First-principles data

Q: What does r2SCAN shifted to the HSE06 gap give for monoclinic CuWO₃F₂ (P2₁/m, No. 11)?
A: The direct absorption onset at α = 1 μm⁻¹ is 4.57 eV, the calculated absorption threshold measured from the band-gap energy is 0.15 eV, the direct absorption onset at α = 10 μm⁻¹ is 4.86 eV, the coefficient of direct absorption for 589 nm light is 0.00 per μm and the ideal solar cell efficiency for a 0.5 μm thick absorber with direct absorption only is 0.0 %.

Task: estimate the r2SCAN+rVV10 shifted to the HSE06 gap result for monoclinic BaCaSiS₄ (P2₁/m, No. 11).
Answer: direct absorption onset at α = 1 μm⁻¹ 4.33 eV, calculated absorption threshold measured from the band-gap energy 0.72 eV, direct absorption onset at α = 10 μm⁻¹ 4.82 eV, coefficient of direct absorption for 589 nm light 0.00 per μm and ideal solar cell efficiency for a 0.5 μm thick absorber with direct absorption only 0.0 %

Task: estimate the r2SCAN+rVV10 shifted to the HSE06 gap result for C18H24CuN12O10V2 (P-1).
Answer: direct absorption onset at α = 1 μm⁻¹ 4.31 eV, calculated absorption threshold measured from the band-gap energy 0.05 eV, direct absorption onset at α = 10 μm⁻¹ 5.24 eV, coefficient of direct absorption for 589 nm light 0.00 per μm and ideal solar cell efficiency for a 0.5 μm thick absorber with direct absorption only 0.0 %

Q: What does r2SCAN+rVV10 shifted to the HSE06 gap give for triclinic C₂₀H₂₂Ag₂F₁₂O₄S₄ (P1̄, No. 2)?
A: The direct absorption onset at α = 1 μm⁻¹ is 3.74 eV, the calculated absorption threshold measured from the band-gap energy is 0.01 eV, the direct absorption onset at α = 10 μm⁻¹ is 3.79 eV, the coefficient of direct absorption for 589 nm light is 0.00 per μm and the ideal solar cell efficiency for a 0.5 μm thick absorber with direct absorption only is 0.4 %.

Q: What does r2SCAN shifted to the HSE06 gap give for monoclinic RaCrTeO₆ (C2, No. 5)?
A: The direct absorption onset at α = 1 μm⁻¹ is 2.88 eV, the calculated absorption threshold measured from the band-gap energy is 0.02 eV, the direct absorption onset at α = 10 μm⁻¹ is 4.38 eV, the coefficient of direct absorption for 589 nm light is 0.00 per μm and the ideal solar cell efficiency for a 0.5 μm thick absorber with direct absorption only is 4.1 %.

Q: What does r2SCAN shifted to the HSE06 gap give for trigonal LiAcBe₂H₈ (P3̄, No. 147)?
A: The direct absorption onset at α = 1 μm⁻¹ is 4.82 eV, the calculated absorption threshold measured from the band-gap energy is 0.07 eV, the direct absorption onset at α = 10 μm⁻¹ is 5.14 eV, the coefficient of direct absorption for 589 nm light is 0.00 per μm and the ideal solar cell efficiency for a 0.5 μm thick absorber with direct absorption only is 0.0 %.

Task: estimate the r2SCAN shifted to the HSE06 gap result for monoclinic Ba₄Mg(CN₂)₄F₂ (P2₁/c, No. 14).
Answer: direct absorption onset at α = 1 μm⁻¹ 5.20 eV, calculated absorption threshold measured from the band-gap energy 0.24 eV, direct absorption onset at α = 10 μm⁻¹ 5.47 eV, coefficient of direct absorption for 589 nm light 0.00 per μm and ideal solar cell efficiency for a 0.5 μm thick absorber with direct absorption only 0.0 %

Task: estimate the r2SCAN shifted to the HSE06 gap result for NaGdMo2O8 (I-4).
Answer: direct absorption onset at α = 1 μm⁻¹ 4.86 eV, calculated absorption threshold measured from the band-gap energy 0.17 eV, direct absorption onset at α = 10 μm⁻¹ 5.21 eV, coefficient of direct absorption for 589 nm light 0.00 per μm and ideal solar cell efficiency for a 0.5 μm thick absorber with direct absorption only 0.0 %

Task: estimate the r2SCAN shifted to the HSE06 gap result for NaTcF5 (C2/c).
Answer: direct absorption onset at α = 1 μm⁻¹ 4.32 eV, calculated absorption threshold measured from the band-gap energy 0.83 eV, direct absorption onset at α = 10 μm⁻¹ 4.47 eV, coefficient of direct absorption for 589 nm light 0.00 per μm and ideal solar cell efficiency for a 0.5 μm thick absorber with direct absorption only 0.0 %

Q: What does r2SCAN shifted to the HSE06 gap give for tetragonal NaLiPdF₆ (P4₂nm, No. 102)?
A: The direct absorption onset at α = 1 μm⁻¹ is 4.55 eV, the calculated absorption threshold measured from the band-gap energy is 0.21 eV, the direct absorption onset at α = 10 μm⁻¹ is 4.74 eV, the coefficient of direct absorption for 589 nm light is 0.00 per μm and the ideal solar cell efficiency for a 0.5 μm thick absorber with direct absorption only is 0.0 %.

Task: estimate the r2SCAN+rVV10 shifted to the HSE06 gap result for C4H12CuN10O8 (P21/c).
Answer: direct absorption onset at α = 1 μm⁻¹ 2.86 eV, calculated absorption threshold measured from the band-gap energy 0.05 eV, direct absorption onset at α = 10 μm⁻¹ 3.62 eV, coefficient of direct absorption for 589 nm light 0.00 per μm and ideal solar cell efficiency for a 0.5 μm thick absorber with direct absorption only 4.3 %

Task: estimate the r2SCAN+U shifted to the HSE06 gap result for trigonal NaCrSnF₆ (P3̄1c, No. 163).
Answer: direct absorption onset at α = 1 μm⁻¹ 4.55 eV, calculated absorption threshold measured from the band-gap energy 0.14 eV, direct absorption onset at α = 10 μm⁻¹ 4.74 eV, coefficient of direct absorption for 589 nm light 0.00 per μm and ideal solar cell efficiency for a 0.5 μm thick absorber with direct absorption only 0.0 %

Task: estimate the r2SCAN shifted to the HSE06 gap result for orthorhombic CaMg₃O₄ (Pmmm, No. 47).
Answer: direct absorption onset at α = 1 μm⁻¹ 5.78 eV, calculated absorption threshold measured from the band-gap energy 0.03 eV, direct absorption onset at α = 10 μm⁻¹ 6.66 eV, coefficient of direct absorption for 589 nm light 0.00 per μm and ideal solar cell efficiency for a 0.5 μm thick absorber with direct absorption only 0.0 %

Q: What does r2SCAN shifted to the HSE06 gap give for CuZrF6 (I4/mmm)?
A: The direct absorption onset at α = 1 μm⁻¹ is 4.62 eV, the calculated absorption threshold measured from the band-gap energy is 0.20 eV, the direct absorption onset at α = 10 μm⁻¹ is 9.50 eV, the coefficient of direct absorption for 589 nm light is 0.00 per μm and the ideal solar cell efficiency for a 0.5 μm thick absorber with direct absorption only is 0.0 %.

Task: estimate the r2SCAN shifted to the HSE06 gap result for triclinic KTi₂H₂F₁₁ (P1̄, No. 2).
Answer: direct absorption onset at α = 1 μm⁻¹ 6.95 eV, calculated absorption threshold measured from the band-gap energy 0.12 eV, direct absorption onset at α = 10 μm⁻¹ 7.30 eV, coefficient of direct absorption for 589 nm light 0.00 per μm and ideal solar cell efficiency for a 0.5 μm thick absorber with direct absorption only 0.0 %

Task: estimate the r2SCAN shifted to the HSE06 gap result for monoclinic EuH₂P₂O₇ (C2/c, No. 15).
Answer: direct absorption onset at α = 1 μm⁻¹ 4.44 eV, calculated absorption threshold measured from the band-gap energy 1.47 eV, direct absorption onset at α = 10 μm⁻¹ 4.69 eV, coefficient of direct absorption for 589 nm light 0.00 per μm and ideal solar cell efficiency for a 0.5 μm thick absorber with direct absorption only 0.4 %